Computed values

We ran r²SCAN on triclinic K₂Ca₃Ge₈ in P1, #1 and found that its calculated density is 3.55 g/cm3 and its energy of cohesion is 3.39 eV atom⁻¹.

When orthorhombic K₃AgS₂ in Ibam, #72 is calculated with r2SCAN+rVV10, the calculated density is 2.59 g/cm3, the energy above the convex hull of competing phases is 36 meV/atom and the energy of cohesion is 3.02 eV atom⁻¹.

When orthorhombic Mg₂TcO₄ in Imm2, #44 is calculated with GGA-PBE, the mean atomic volume is 11.1 A^3/atom.

We ran r²SCAN on MgTi2Sn in Fm-3m and found that its mean atomic volume is 18.5 A^3/atom.